cubic ErPdCu4 in F-43m, No. 216, point defect Ni_Pd, site fraction 1/4 by HSE06 (remark: doubtful: it includes the strain energy of another functional's geometry) → ΔE_sub -8.75 eV
W4STe7 in Cm, Cl substituting for Te (site 2 of 7), 1 in 14 by rVV10 → ΔE_sub 0.06 eV
orthorhombic MgZr2N3 in Pnma, No. 62, point defect Sn_Mg, site fraction 1/8 by HSE06 (remark: doubtful: it includes the strain energy of another functional's geometry) → ΔE_sub 4.53 eV
CuAuO2 in I4122, Ge substituting for Au, 1 in 8 by HSE06 (remark: doubtful: a missing or small moment may come from starting with too little spin, or none) → ΔE_sub -3.55 eV
C54 RuAl2, point defect Fe_Al, site fraction 1/32 by PBEsol → ΔE_sub 2.07 eV
SnGe5 in P21/m, Ga substituting for Sn, 1 in 8 by optB88-vdW (remark: doubtful: it includes the strain energy of another functional's geometry) → ΔE_sub -0.15 eV
tetragonal Cs2Cd2AsBi in P4mm, No. 99, point defect Al_Cd, site fraction 1/8 by r2SCAN → ΔE_sub 0.34 eV
monoclinic B5P2AsSb2 in C2, No. 5, point defect Se_Sb, site fraction 1/8 by HSE06 → ΔE_sub 1.13 eV